DFT results

According to r2SCAN+D3(BJ), La₅YCl₆ (Cm, monoclinic) (remark: doubtful: the reference from which the result counts may be unsound) has a ΔE_mix vs. R3̄m YCl and R3̄m LaCl of -21.34 meV/atom.